When Na4NiOF4 (No. 129) is calculated with r2SCAN+U, the volumetric mass density is 3.58 g/cm3 and the formation energy with respect to competing phases is 58 meV/atom.
When SbCl3 (I-43m) is calculated with r2SCAN, the volumetric mass density is 1.94 g/cm3, the formation energy with respect to competing phases is 54 meV/atom and the energy of cohesion is 2.60 eV/atom. In experiments on SbCl3 (Pnma), the density is 3.14 g/cm³ (288 to 298 K) and the cohesive energy is 2.61 eV per atom (heats of formation).